{"formula": "bare W(110)", "case": "reaction HfCp(NMe2)3 → C11H22HfN3* + H* (by C-H scission; HfCp(NMe2)3 = (cyclopentadienyl)tris(dimethylamido)hafnium) at a full inhibitor layer of HCOOH (bound by HCOOH → CHO2* + ½ H2; 7.4 per nm²), 1.48 nm² cell, gas at 10 Pa", "xc": "transition-state theory on rev-vdW-DF2//r2SCAN+rVV10", "remark": "not checked against measurements; assumes that the H is carried off; the inhibitors move aside, over an unknown barrier; with estimated vibrations", "log10 of the net rate per site in s⁻¹, ignoring competing reactions (150 °C)": -12.6, "log10 of the net rate per site in s⁻¹, ignoring competing reactions (250 °C)": -11.6, "log10 of the net rate per site in s⁻¹, ignoring competing reactions (350 °C)": -10.8}
{"formula": "a-SiO2 (4.1 OH/nm²)", "case": "reaction O-H* + MoOCl4 → O-MoOCl3* + HCl at a full inhibitor layer of trimethoxy(propyl)silane (bound by Si(nPr)(OMe)3 + H* → SiC5H13O2* + CH4O; 2.8 per nm²), less one molecule per cell,, supercell area 1.45 nm², p_gas = 10 Pa", "xc": "transition-state theory on rev-vdW-DF2//r2SCAN+rVV10", "remark": "not checked against measurements; one patch of a glass that a learned potential made; the slab has a lower form; with estimated vibrations", "log10 of the net rate per site in s⁻¹, ignoring competing reactions (250 °C)": -0.2, "log10 of the net rate per site in s⁻¹, ignoring competing reactions (400 °C)": -0.3, "log10 of the net rate per site in s⁻¹, ignoring competing reactions (550 °C)": -0.4}
{"formula": "clean Ru(0001)", "case": "reaction Hf(NO3)4 → HfN4O12* (with its ring open) at a full inhibitor layer of butanethiol (bound by BuSH → C4H9S* + ½ H2; 5.7 per nm²), less one molecule per cell,, supercell area 1.57 nm², p_gas = 10 Pa", "xc": "transition-state theory on rev-vdW-DF2//r2SCAN+rVV10", "remark": "not checked against measurements; from a constrained structure, not a true saddle; the adsorbed precursor is ionized, so this holds only at about one per cell; the inhibitors move aside, over an unknown barrier; the top may be a constrained point on the way into the layer; with estimated vibrations", "log10 of the net rate per site in s⁻¹, ignoring competing reactions (150 °C)": 4.1, "log10 of the net rate per site in s⁻¹, ignoring competing reactions (250 °C)": 1.8, "log10 of the net rate per site in s⁻¹, ignoring competing reactions (350 °C)": -0.9}
{"formula": "amorphous HfO2 with 6.7 OH per nm²", "case": "reaction O-H* + HfCp2Me2 → O-Hf(C5H5)Me2* + CpH (HfCp2Me2 = bis(cyclopentadienyl)dimethylhafnium) at a full inhibitor layer of acetylacetone (enol) (bound by Hacac + OH* → C5H7O2* + H2O; 3.3 per nm²), 1.19 nm² cell, gas at 10 Pa", "xc": "transition-state theory on optB88-vdW//r2SCAN+rVV10", "remark": "not checked against measurements; from a constrained structure, not a true saddle; one patch of a glass that a learned potential made; the final products' energy is unknown; with estimated vibrations", "log10 of the net rate per site in s⁻¹, ignoring competing reactions (150 °C)": -43.2, "log10 of the net rate per site in s⁻¹, ignoring competing reactions (250 °C)": -35.5, "log10 of the net rate per site in s⁻¹, ignoring competing reactions (350 °C)": -30.2}
{"formula": "amorphous Al2O3 with 7.2 OH per nm²", "case": "reaction C4H7O2* + H* → nPrCOOH at a full inhibitor layer of butanoic acid (bound by nPrCOOH + OH* → C4H7O2* + H2O; 4.5 per nm²), 1.11 nm² cell", "xc": "transition-state theory on optB88-vdW//r2SCAN+rVV10", "remark": "r2SCAN+rVV10 missed its lab check on layers' densities and losses; one patch of a glass that a learned potential made; other bonds change too; the loss may only thin the layer; the slab has a lower form", "log10 of the net rate per site in s⁻¹, ignoring competing reactions (150 °C)": -11.1, "log10 of the net rate per site in s⁻¹, ignoring competing reactions (250 °C)": -5.3, "log10 of the net rate per site in s⁻¹, ignoring competing reactions (350 °C)": -1.3, "log10 of the net rate per site in s⁻¹, ignoring competing reactions (450 °C)": 1.5}
{"formula": "amorphous Si3N4 with 4.3×10¹⁴ cm⁻² NH2 and 4.3×10¹⁴ cm⁻² NH", "case": "reaction [C2H3O2]* + HfI4 → I* + [C2H3O2]HfI3 at a full inhibitor layer of acetic acid (bound by AcOH + NH2* → C2H3O2* + NH3; 4.3 per nm²), less one molecule per cell,, supercell area 1.16 nm², p_gas = 10 Pa", "xc": "transition-state theory on optB88-vdW//r2SCAN+rVV10", "remark": "not checked against measurements; its edge-sharing tetrahedra may be unusually reactive; one patch of a glass that a learned potential made; the slab has a lower form; with estimated vibrations", "log10 of the net rate per site in s⁻¹, ignoring competing reactions (150 °C)": -15.8, "log10 of the net rate per site in s⁻¹, ignoring competing reactions (250 °C)": -10.3, "log10 of the net rate per site in s⁻¹, ignoring competing reactions (350 °C)": -6.9}
{"formula": "amorphous WO3 with 4.1 OH per nm² (a model of tungsten's native oxide)", "case": "reaction [C5H13O2Si]* + Ru(tmm)(CO)3 → [C5H13O2Si]Ru(tmm)(CO)2* + CO (Ru(tmm)(CO)3 = tricarbonyl(trimethylenemethane)ruthenium) at a full inhibitor layer of trimethoxy(propyl)silane (bound by Si(nPr)(OMe)3 + H* → SiC5H13O2* + CH4O; 2.0 per nm²), 1.46 nm² cell, gas at 10 Pa", "xc": "transition-state theory on optB88-vdW//r2SCAN+rVV10", "remark": "not checked against measurements; an unconfirmed saddle; one patch of a glass that a learned potential made; with estimated vibrations", "log10 of the net rate per site in s⁻¹, ignoring competing reactions (150 °C)": -15.2, "log10 of the net rate per site in s⁻¹, ignoring competing reactions (250 °C)": -12.4, "log10 of the net rate per site in s⁻¹, ignoring competing reactions (350 °C)": -10.5}
{"formula": "clean Co(0001)", "case": "reaction [C2H5O]* + Ru(EtCp)2 → EtCp* + [C2H5O]Ru(EtCp) (Ru(EtCp)2 = bis(ethylcyclopentadienyl)ruthenium) at a full inhibitor layer of ethanol (bound by EtOH → C2H5O* + ½ H2; 5.4 per nm²), supercell area 1.47 nm², p_gas = 10 Pa", "xc": "transition-state theory on rev-vdW-DF2//r2SCAN+rVV10", "remark": "not checked against measurements; a higher saddle may lie on the way; an inhibitor lifts off the surface, over an unknown barrier; an unconfirmed saddle; with estimated vibrations", "log10 of the net rate per site in s⁻¹, ignoring competing reactions (150 °C)": -34.4, "log10 of the net rate per site in s⁻¹, ignoring competing reactions (250 °C)": -28.1, "log10 of the net rate per site in s⁻¹, ignoring competing reactions (350 °C)": -23.8}
{"formula": "clean TiN(100)", "case": "reaction pyrrole → C4H4N* + H* (by C-H scission, with the H going to the surface's N), supercell area 1.16 nm², p_gas = 10 Pa", "xc": "transition-state theory on r2SCAN+rVV10", "remark": "this method missed its lab check on sticking probabilities; its electronic state is in doubt; the product can fall back, so it assumes a further step that takes 1 s; with estimated vibrations", "log10 of the net rate per site in s⁻¹, ignoring competing reactions (150 °C)": -16.3, "log10 of the net rate per site in s⁻¹, ignoring competing reactions (250 °C)": -15.6, "log10 of the net rate per site in s⁻¹, ignoring competing reactions (350 °C)": -15.1, "log10 of the net rate per site in s⁻¹, ignoring competing reactions (450 °C)": -14.7}
{"formula": "hydroxylated monoclinic ZrO2(-111), with 4.5 bridging OH per nm²", "case": "reaction O-H* + HfCl4 → O-HfCl3* + HCl at a full inhibitor layer of butanethiol (bound by BuSH + OH* → C4H9S* + H2O; 3.0 per nm²), less one molecule per cell,, 1.33 nm² cell, gas at 10 Pa", "xc": "transition-state theory on optB88-vdW//r2SCAN+rVV10", "remark": "not checked against measurements; from a constrained structure, not a true saddle; the products lie above the transition state; with estimated vibrations", "log10 of the net rate per site in s⁻¹, ignoring competing reactions (150 °C)": 1.3, "log10 of the net rate per site in s⁻¹, ignoring competing reactions (250 °C)": 3.8, "log10 of the net rate per site in s⁻¹, ignoring competing reactions (350 °C)": 4.1}
{"formula": "a-TiO2 (4.1 OH/nm²)", "case": "reaction O-H* + Ru(tmm)(CO)3 → O-Ru(CO)3(tmm·H)* (Ru(tmm)(CO)3 = tricarbonyl(trimethylenemethane)ruthenium) at a full inhibitor layer of ethanol (bound by EtOH + OH* → C2H5O* + H2O; 4.1 per nm²), less one molecule per cell,, supercell area 1.46 nm², p_gas = 10 Pa", "xc": "transition-state theory on rev-vdW-DF2//r2SCAN+rVV10", "remark": "not checked against measurements; one patch of a glass that a learned potential made; the product can fall back, so it assumes a further step that takes 1 s; with estimated vibrations", "log10 of the net rate per site in s⁻¹, ignoring competing reactions (150 °C)": -12.8, "log10 of the net rate per site in s⁻¹, ignoring competing reactions (250 °C)": -13.0, "log10 of the net rate per site in s⁻¹, ignoring competing reactions (350 °C)": -13.2}
{"formula": "clean Mo(110)", "case": "reaction MoOCl4 → MoOCl3* + Cl* at a full inhibitor layer of trimethoxy(propyl)silane (bound by Si(nPr)(OMe)3 → SiC5H13O2* + CH2O* + ½ H2; 2.0 per nm²), less one molecule per cell,, supercell area 1.54 nm², p_gas = 10 Pa", "xc": "transition-state theory on optB88-vdW//r2SCAN+rVV10", "remark": "not checked against measurements; an upper limit; its electronic state is in doubt; with estimated vibrations", "log10 of the net rate per site in s⁻¹, ignoring competing reactions (250 °C)": 4.2, "log10 of the net rate per site in s⁻¹, ignoring competing reactions (400 °C)": 4.1, "log10 of the net rate per site in s⁻¹, ignoring competing reactions (550 °C)": 4.1}